First-principles data

| crystal | space group | case | method | remark | result |
|---|---|---|---|---|---|
| a-InGaZnO4 | - | O atom (bonded to 2 In, 1 Ga and 1 Zn; to 2 In and 1 Zn without the defect; 2.59 Å from the defect) at interstitial H (charge -1; as H on metal; nearest metals In at 1.8 Å, In at 1.9 Å, Ga at 3.1 Å, Ga at 3.2 Å and Zn at 3.4 Å) | r²SCAN | such values missed their lab check; a learned potential made the glass; usually not the lowest form at this charge; includes a lasting rearrangement of the glass | ¹⁷O quadrupolar coupling constant C_Q 1.96 MHz; electric field gradient asymmetry parameter 0.51 |
| wurtzite ZnO alloyed with Be at 41.7% of the cation sites | - | stress-free, one quasi-random Zn28Be20O48 cell | LDA | not checked against measurements | lattice parameter a 2.966 Å; c-axis lattice parameter 4.818 Å |
| monoclinic ZrHfO4 | Pc, no. 7 | S_O, an ordered alloy, in its lowest form at each charge | HSE06 | not checked against measurements | relaxation volume of the defect with charge 0 9.3 Å³; rate of change of formation energy with (001) in-plane biaxial tensile strain at charge 0 -223 meV/%; strain derivative of the defect formation energy under uniaxial tension along [100], charge state 0 -72 meV/% |
| amorphous In-Ga-Zn oxide (In:Ga:Zn = 4:2:3) | - | O atom (bonded to 2 In and 1 Ga at 1.85 to 2.14 Å), defect-free, quenched sample 5 | LAK on r2SCAN geometries | such values missed their lab check; a learned potential made the glass | ¹⁷O quadrupolar coupling constant C_Q 4.55 MHz |
| the gas-phase dissociative ionization e⁻ + ZrCpF → ZrCp + F⁺ + 2 e⁻ | - | - | B2GP-PLYP-D3(BJ)//ωB97X-D3(BJ) | not checked against measurements; a ground state's spin is unsure | Eth (thermochemical, 0 K) 24.41 eV |
| bare α-quartz SiO2(0001), closed by siloxane bridges | - | etch step (*O)4Si + HF(g) + NH3(g) → (*O)3SiF + *OH + NH3(g) (HF breaking the Si-O back bond, with NH3 as the proton's relay), 1.44 nm² cell | r2SCAN+rVV10 | not checked against measurements | total binding energy of the two coadsorbed reactants relative to the free molecules and surface (negative if bound) -0.99 eV; ΔEr for the most favorable site identified (isolated reactants → isolated products) -1.14 eV |
| orthorhombic TiAl2 | Cmmm, no. 65 | stoichiometric crystal, with the a axis shorter than b | PBEsol + transition-state theory with r2SCAN vibrations | the same calculation in r2SCAN missed its lab check on diffusion in compounds; a lower path may exist | activation energy for net-transport (non-tracer) diffusion of Al along the c axis at 300 °C 2.79 eV; log10 D_Al (cm²/s) at 100 °C, ∥ c, net transport, not tracer -39.2; log10 D_Al (cm²/s) at 300 °C, ∥ c, net transport, not tracer -26.1; log10 D_Al (cm²/s) at 400 °C, ∥ c, net transport, not tracer -22.4 |
| Y substituting for Al at the 180° domain wall on (11-20) in wurtzite AlN | - | the armchair inversion boundary, charge 0, one defect per 107 Å² of wall, wall moving held flat | r2SCAN+rVV10 | not checked against measurements | barrier to the wall stepping through the defect in the more favorable direction 1.841 eV; Ea for the wall step through the defect, harder direction 1.841 eV; maximum cumulative energy rise as the domain wall passes the defect, easier direction 2.156 eV; highest overall energy barrier for domain-wall motion past the defect in the harder direction 2.156 eV; DW migration barrier, defect-free, same wall area 2.042 eV |
| acetylacetone (enol) adsorbed on chlorinated monoclinic HfO2(-111), with 2.3 terminal Cl and 6.9 bridging Cl per nm² | - | coverage 0.76 per nm², intact | r2SCAN+rVV10 | - | sum of the net atomic Bader charges over the adsorbate 0.00 e; adsorption-induced change in vacuum level, ΔE_vac -0.49 eV |
| CH2CHCHO adsorbed on the Cu (111) facet | - | - | RPBE//rev-vdW-DF2 | the same calculation in rev-vdW-DF2 missed its lab check | adsorption energy E_ads (negative = bound) 0.40 eV; ΔE_form with CH4, H2O and H2 gases as the energy reference 5.23 eV |
| amorphous Al2O3 sandwiched between TaN(001) electrodes with 4.8 additional O atoms/nm² | - | O atom (bonded to 4 Al at 1.87 to 2.01 Å; 3.8 Å into the amorphous Al2O3 from the electrode's outer plane) in a stack | PBEsol ΔSCF on r2SCAN geometries | atoms' shifts narrowly missed their lab check; one small model of the interface; the stack has a lower, rebuilt form; the shift's zero is unsure by a few tenths of an eV | O 1s CLS vs. mean BE in a-Al2O3 at 3–5.5 Å from the metal 1.34 eV; initial-state O 1s binding-energy shift, referenced to the average in the a-Al2O3 at 3–5.5 Å from the metal 1.52 eV; core-hole screening contribution to the O 1s shift with respect to the average line in the amorphous Al2O3 between 3 and 5.5 Å from the metal -0.18 eV |
| amorphous HfO2 film on amorphous Al2O3 | - | O atom (bonded to 1 Al at 1.75 Å and 2 Hf at 2.01 to 2.56 Å; 3.1 Å from the defect's centre; 1.3 Å into the amorphous Al2O3 from the interface) at an O vacancy (charge 0; 0.5 Å into the amorphous Al2O3 from the interface) in a stack | r2SCAN ΔSCF on HSE06 geometries | atoms' shifts narrowly missed their lab check; one small model of the interface; the band offset between the layers probably has the wrong sign | O 1s core-electron binding energy shift (ΔCEBE), zeroed at the interior average of the amorphous HfO2 film without the defect 0.09 eV |